{"formula": "zinc-blende SiGe", "case": "Cd_Si, an ordered alloy, charge -1, spin 1/2, about Cs symmetry, nucleus: Cd with 4 Ge at 2.51 to 2.63 Å, part of the defect, 2.63 Å from the atom with the most spin", "xc": "r2SCAN on HSE06 geometries", "remark": "sensitive to the k-mesh; the isotropic part lacks core polarization", "¹¹¹Cd isotropic hyperfine coupling constant [MHz]": 104, "b(¹¹¹Cd) [A∥ = a + 2b] [MHz]": -52.7}
{"formula": "wurtzite GaN", "sg": "P6₃mc", "case": "Cd_Ga–As_N, charge 0, spin 1/2, about Cs symmetry, nucleus: Cd with 3 N at 2.12 to 2.13 Å and 1 As at 2.47 Å, part of the defect, 2.47 Å from the atom with the most spin", "xc": "PBEsol on HSE06 geometries", "remark": "the isotropic part lacks core polarization", "¹¹¹Cd isotropic hyperfine coupling constant [MHz]": 120, "b(¹¹¹Cd) [A∥ = a + 2b] [MHz]": -69.7}